Simulation summary

DFT (r2SCAN) gives amorphous Ti37Al27C36 (without spin, neighbours within 0.45 Å of the summed covalent radii) (remark: a learned potential made the glass) a ⟨d(Al–Al)⟩ of 2.71 Å, an average Al-C distance of 2.06 Å, a ⟨d(C–C)⟩ of 1.45 Å, an average Al-Ti distance of 2.89 Å, an average C-Ti distance of 2.21 Å and a ⟨d(Ti–Ti)⟩ of 3.10 Å.
DFT (r2SCAN) gives glassy Ta39Al14N47 (non-spin-polarized DFT, bonding tolerance of 0.45 Å on the covalent radii sum) (remark: a learned potential made the glass) a ⟨d(Al–Al)⟩ of 2.68 Å, an average Al-N distance of 1.92 Å, an average Al-Ta distance of 3.00 Å, an average N-Ta distance of 2.18 Å and a ⟨d(Ta–Ta)⟩ of 3.15 Å.